Computed values

Q: What does GGA-PBEsol give for Ga2Al3InN6 in #1?
A: The mixing energy relative to InGa5N6 and InAl5N6 in the R3 structure is 4.522 meV per atom.